{"compound": "PdIrGe2", "space_group": "Pmc21", "method": "r²SCAN+rVV10", "electronic density of states near the Fermi level (within about 0.2 eV) [states/eV per atom]": 0.167}
{"compound": "TbRu₂B₂", "space_group": "I4/mmm", "system": "-0.5% uniaxial strain along [110]", "method": "PBEsol", "remark": "without LO-TO splitting", "highest Γ-point phonon frequency [cm-1]": 565}
{"compound": "SiC₂O₄", "space_group": "C2/c", "method": "r²SCAN+rVV10", "remark": "doubtful", "harmonic mean of the directional hole effective masses [m_e]": 3.194}
{"compound": "Mg₂La₂Pd", "space_group": "I4/mmm", "system": "+3% biaxial strain in the (001) plane", "method": "r2SCAN", "remark": "without LO-TO splitting", "highest Γ-point phonon frequency [cm-1]": 208}
{"compound": "IrAsTe", "space_group": "Pmn2₁", "method": "HSE06", "me* [m_e]": 0.40}
{"compound": "Cs₂RuBrCl₅", "space_group": "I4mm", "method": "PBEsol", "B0 [GPa]": 12}
{"compound": "NiAs-type ScTe", "system": "+2% biaxial strain in the (11-20) plane", "method": "TPSS", "electronic density of states near the Fermi level (within about 0.2 eV) [states/eV per atom]": 0.850, "Fermi-surface average of vF [10⁵ m/s]": 2.909}
{"compound": "ordered In₁.₅Ga₀.₅NAs", "space_group": "Cm", "system": "-1% biaxial strain in the (010) plane", "method": "PET-MAD-S 1.6+D3(BJ) (machine-learned potential)", "lowest optical-branch frequency at the BZ center (negative for an imaginary mode) [cm-1]": 52.16}
{"compound": "CaCuTeF", "space_group": "P4/nmm", "system": "+0.75% biaxial strain in the (001) plane", "method": "SevenNet-0 (machine-learned potential)", "total energy per atom referenced to zero strain [meV atom⁻¹]": 0.532, "mean in-plane stress σ∥ (positive = tensile) [GPa]": 0.578}
{"compound": "CaIrSi3", "space_group": "I4mm", "method": "vdW-DF-cx", "average volume per atom [Å³ per atom]": 17}
{"compound": "A15 V₃Si", "space_group": "Pm3̄n", "system": "+1.6% uniaxial strain along [111]", "method": "rev-vdW-DF2", "lowest optical-branch frequency at the BZ center (negative for an imaginary mode) [cm-1]": 124.3}
{"compound": "FeV", "space_group": "Pm-3m", "system": "-2% biaxial strain in the (001) plane", "method": "PET-OMat-S (machine-learned potential)", "total energy per atom referenced to zero strain [meV atom⁻¹]": 4.463, "mean in-plane stress σ∥ (positive = tensile) [GPa]": -3.111}
{"compound": "Li₃LaAs₂", "space_group": "P3̄m1", "method": "PBEsol", "average volume per atom [Å³ per atom]": 19}
{"compound": "ordered Ba₀.₅Sr₀.₂₅Ca₀.₂₅", "space_group": "Pmmm", "method": "LDA", "ΔEf [eV atom⁻¹]": 0.0}
{"compound": "AgBiF₄", "space_group": "P4/mmm", "method": "LDA", "shear modulus (VRH average) [GPa]": 27.16, "E_Hill [GPa]": 74.44, "elastic constant C11 [GPa]": 155.9, "elastic constant C12 [GPa]": 81.85, "elastic constant C13 [GPa]": 68.86}
{"compound": "SrHfN₂", "space_group": "P4/nmm", "method": "HSE06", "ΔEf [eV atom⁻¹]": -1.4}